DFT results

* gas-phase electron-impact dissociative ionization SnHCl + e⁻ → H⁺ + SnCl + 2e⁻: CCSD(T)//ωB97X-D3(BJ) (remark: not checked against measurements) E_th (thermochemical, 0 K) 16.12 eV
* the gas-phase dissociative ionization e⁻ + W(O)Me → WMe⁺ + O + 2 e⁻: r2SCAN-D4//ωB97X-D3(BJ) (remark: not checked against measurements) E_th (thermochemical, 0 K) 14.78 eV